Calculated properties

[ωB97M-V//r2SCAN+rVV10] aminated m-HfO2(001) with 3.8 bridging NH2/nm² and 3.8 bridging OH/nm², reaction Ru(tmm)(CO)3 → Ru(tmm)(CO)2* + CO (Ru(tmm)(CO)3 = tricarbonyl(trimethylenemethane)ruthenium), simulation cell cross-section 1.06 nm² (remark: r2SCAN+rVV10 missed its lab check on barriers; a lower path may exist; a lower, reacted state exists; the slab has a lower form): E_a from the adsorbed state = 1.50 eV